Computed values

At the MEAM (force field) level, tetragonal Mn-Fe-Co compound MnFeCo6 (P4/mmm) shows a bulk modulus of 200 GPa.
According to r2SCAN+D3(BJ), HgInSSe (P-6m2) has a density of states within about 0.2 eV of the Fermi level of 0.253 states/eV per atom and a mean Fermi velocity of 7.919 10⁵ m/s.